InGaZnO4 (amorphous, low density, 4.75 g/cm³), O atom (bonded to 2 In, 1 Ga and 1 Zn; 3.80 Å from the defect) at interstitial H (charge +1; as a hydroxyl; nearest metals Zn at 2.5 Å, In at 2.6 Å, Ga at 2.6 Å, Zn at 2.6 Å and Zn at 2.8 Å) | r2SCAN (remark: such values missed their lab check; a learned potential made the glass; includes a lasting rearrangement of the glass) | ¹⁷O quadrupolar coupling constant C_Q: 1.38 MHz | EFG asymmetry parameter η: 0.56
beta-Si3N4, Mn_Si center, μ_tot(q = +1) = 2 μB, μ_tot(q = 0) = 3 μB | r2SCAN (remark: such values missed their lab check) | effective phonon frequency ħΩ for charge state +1 in the +1/0 configuration coordinate diagram: 59 meV | relaxation energy in charge state 0, from the equilibrium geometry of charge state +1: 0.75 eV | Huang–Rhys factor in charge state 0, starting from the geometry of charge state +1: 10 | effective phonon frequency ħΩ for charge state 0 in the +1/0 configuration coordinate diagram: 62 meV | FWHM at 0 K of the luminescence from electron capture by a centre of charge +1: 0.59 eV
the product complex of the gas-phase ligand exchange ZrF4 + SiH2Cl2 → ZrClF3 + SiH2ClF, singlet | PW6B95-D3(BJ)//ωB97X-D3(BJ) (remark: not checked against measurements) | enthalpy relative to the separated reactants at 298 K: -55.0 kJ mol⁻¹
methylated amorphous SiO2 with 2.8 × 10¹⁴ Si-CH3/cm² and 1.4 × 10¹⁴ OH/cm² (SiOCH model), reaction O-H* + AlEt3 → O-AlEt2* + C2H6 (AlEt3 = triethylaluminium), at a gas pressure of 10 Pa, in a 1.45 nm² simulation cell | transition-state theory on optB88-vdW//r2SCAN+rVV10 (remark: r2SCAN+rVV10 missed its lab check on sticking probabilities; one patch of a glass that a learned potential made; the slab may have a lower form) | log10 of the net rate per site in s⁻¹ at 150 °C, ignoring competing reactions: 4.4 | log10 of the net rate per site in s⁻¹ at 250 °C, ignoring competing reactions: 4.3 | log10 of the net rate per site in s⁻¹ at 350 °C, ignoring competing reactions: 4.3 | log10 of the net rate per site in s⁻¹ at 450 °C, ignoring competing reactions: 4.1
Al/Sc-terminated Al3Sc(111) with adsorbed AlI3 | optB88-vdW//rev-vdW-DF2 (remark: the same calculation in rev-vdW-DF2 missed its lab check) | adsorption energy ΔE_ads (exothermic negative): -2.54 eV | formation energy relative to Al(s), HI(g) and H2(g): -5.50 eV
M-phase (P21/c) ZrO2 (011) film with 8 layers of metal ions and vacuum on both sides, H2O coverage of 1 per 38 Å² on each side | r2SCAN on r2SCAN+rVV10 geometries (remark: not checked against measurements; sensitive to the arrangement of H) | magnitude of the vacuum-level step across the film: 0.00 eV
reaction RhCp(CO)2* + O* → RhCp(CO)* + CO2* on Rh(111) precovered with 5.1 O per nm², lateral cell area: 1.57 nm² | harmonic transition-state theory on rev-vdW-DF2 (remark: this method missed its lab check on clean surfaces' barriers; the barrier may be too high, as the path starts above the reactants' lowest state; may be too fast, as any rise to the separated fragments isn't counted) | log10 of the forward reaction rate per site in s⁻¹ at unit coverages and 200 °C: -1.6 | log10 of the forward reaction rate per site in s⁻¹ at unit coverages and 300 °C: 1.0 | log10 of the forward reaction rate per site in s⁻¹ at unit coverages and 400 °C: 2.8
hydrogenated amorphous silicon carbonitride (SiCN:H) with 39% H (modelled as Si36N22C28H54), reaction Si-C + H2O → Si-OH + H-C of one molecule with one Si-C bond, at one 1.89 Å bond picked as typical, with the attacked Si bonded to 3 N and 1 C, and the leaving C to 2 H and 2 Si at angles of 107°, 110° and 115° to the bond | rev-vdW-DF2 on r2SCAN+rVV10 geometries (remark: barely checked against measurements; the glass is a bond-switching model; probably about 0.2 eV too low, to judge by coupled cluster on molecules) | relative TS energy ΔE_TS (w.r.t. the gas-phase reactant and guest-free glass): 2.35 eV | E_act with respect to the molecule's most favorable state next to the bond: 2.76 eV
isolated neutral Fe–Bi diatomic system, lowest-energy state found, with respect to the isolated atoms | scalar-relativistic LDA (remark: not checked against measurements) | interaction energy at a separation of 0.35 Å: 7710.4 eV | interaction energy at a separation of 0.4 Å: 5273.9 eV | interaction energy at a separation of 0.45 Å: 3734.8 eV | interaction energy at a separation of 0.5 Å: 2703.5 eV | interaction energy at a separation of 0.6 Å: 1449.6 eV | interaction energy at a separation of 0.7 Å: 812.3 eV
Hf5Pd9P7 [Amm2], crystal structure from r2SCAN, cell edges a, c, b in order of increasing length | r2SCAN + SOC + Boltzmann transport with a constant mean free path (remark: not checked against measurements) | orbital contribution to the transverse MR ratio (3-axis avg., B·λ = 100 T·nm): 3.1 % | orbital contribution to the transverse MR ratio (3-axis avg., B·λ = 1000 T·nm): 69 % | longitudinal Lorentz-force magnetoresistance Δρ/ρ_0 (three-axis mean, B × mean free path = 100 T nm): 1.2 % | longitudinal Lorentz-force magnetoresistance Δρ/ρ_0 (three-axis mean, B × mean free path = 1000 T nm): 24 %
gas-phase reaction NH3 + Si(OCH3)(OSiH3)3 → CH3OH + Si(NH2)(OSiH3)3, second reactant: a molecular model of a methoxy group; surface modeled: silica | transition-state theory with Eckart tunneling on ωB97M-V//ωB97X-D3(BJ) (remark: not checked against measurements) | log10 of the per-collision reaction probability at 100 °C in the high-pressure limit: -24.3 | log10 of the per-collision reaction probability at 200 °C in the high-pressure limit: -20.4 | log10 of the per-collision reaction probability at 300 °C in the high-pressure limit: -17.8 | log10 of the per-collision reaction probability at 400 °C in the high-pressure limit: -16.0
monoclinic HfO2 [P21/c], Na on Hf's site, charge -2, spin 1/2, about C1 symmetry, nucleus: O with 2 Hf at 2.04 to 2.10 Å, 1 O at 2.15 Å and 1 Na at 2.36 Å, with the most spin | HSE06 (remark: this charge is never the stable one) | ¹⁷O A-tensor eigenvalue of smallest magnitude: 70.6 MHz | ¹⁷O A-tensor eigenvalue of intermediate magnitude: 72.9 MHz | oxygen-17 hyperfine interaction tensor eigenvalue farthest from zero: -259 MHz | core-polarisation term of the isotropic ¹⁷O HFCC: 95.0 MHz